Simulation summary

P at an Ni site in a-Ni60Nb40 (average over sites) was studied in r2SCAN (remark: not checked against measurements; a learned potential made the glass; some hops differ from the host atom's; only 2 sites gave a value; sites were chosen for an easy hop of the host's atom), where its binding energy to a neighbouring Ni vacancy (positive if they attract) equals 0.21 eV.